formula  symmetry  system  functional  remark  result
HgCuAgGeS4  No. 82  under uniaxial strain of -3% in the [100] direction, other dimensions fixed  HSE06  -  calculated minimum direct energy gap 1.221 eV; energy relative to the unstrained structure 5.747 meV/atom; longitudinal stress in uniaxial tension (+) or compression (−) -2.720 GPa
SiSe2  No. 164  (0001) plane strained biaxially by +2.25%, remaining dimensions unchanged  r²SCAN+D3(BJ)  doubtful  directional harmonic mean hole mass ⟨1/m_h*⟩⁻¹ 0.994 m₀
InCo2Ta  No. 123  -  r2SCAN  -  electronic DOS in a window of about ±0.2 eV centered on the Fermi energy 0.325 states/eV per atom; average electron speed at the Fermi level 4.547 10⁵ m/s; spin polarization near E_F 65.59 %; largest single-site spin moment (m_max) 1.213 Bohr magnetons
Ga2In4Se5S  No. 156  -  vdW-DF  -  calculated band-gap energy 0.68 eV